Calculated properties

Compound & System & Functional & Remark & Result \\
\hline
the gas-phase dissociation Zr(OMe)3(OSiMe3) → Zr(OMe)2(OSiMe3) + OCH3 & - & r2SCAN-D4//ωB97X-D3(BJ) & not checked against measurements & D_0 4.65 eV \\
clean Mo(110) & ordered monolayer of the phosphonic acid C11H25O3P (R-PO(OH)2 → RPO3H* + ½ H2, R = undecyl), Γ = 3.58 molecules nm⁻², 1/cell & optB88-vdW on rev-vdW-DF2 geometries & this kind of calculation missed its lab check; such changes were mostly too negative; noisy by about 0.05 eV & Φ$_{coated}$ − Φ$_{uncoated}$ -1.63 eV \\